First-principles data

Task: estimate the DFT (LDA) result for LiLu2AuO2Te2 (P-4m2, No. 115).
Answer: me* 0.75 mₑ

Task: estimate the GAM result for Fr2Ag3I2Br3 (C2/m, No. 12) (remark: doubtful: it includes the strain energy of another functional's geometry).
Answer: ΔEf -0.94 eV atom⁻¹

Q: What does rev-vdW-DF2 give for VRuPtAu intermetallic (Pmmm, No. 47) (under biaxial strain of +3% in the (100) plane)?
A: The electronic density of states near the Fermi level (within about 0.2 eV) is 0.998 states/eV per atom, the mean carrier speed at the Fermi energy is 2.675 10⁵ m/s, the near-EF spin polarization is 46.50 %, the maximum atom-resolved spin moment is 0.811 μ_B, the E_strained − E_unstrained is 22.73 meV atom⁻¹ and the mean in-plane stress (negative in compression) is 7.745 GPa.

Task: estimate the sX-LDA result for IrB (P63/mmc).
Answer: electronic density of states near the Fermi level (within about 0.2 eV) 0.102 states/eV per atom

Q: What does SevenNet-l3i5 (machine-learned potential) give for WCuAl intermetallic (P3112, No. 151) (remark: without LO-TO splitting)?
A: The highest Γ-point phonon frequency is 377 1/cm.

Task: estimate the hybrid DFT (HSE06) result for AgAlGeO4 (I-4, No. 82).
Answer: calculated minimum direct band gap 3.909 eV

Q: What does MACE-MPA-0 (machine-learned potential) give for the lead germanide PbGe7 (P-4m2, No. 115)?
A: The ΔEf is 0.09 eV atom⁻¹.

Q: What does hybrid DFT (HSE06) give for TaAuCuZn intermetallic (F-43m, No. 216)?
A: The minimum optical phonon frequency ω_min at the Γ point (imaginary modes negative) is 121.4 1/cm.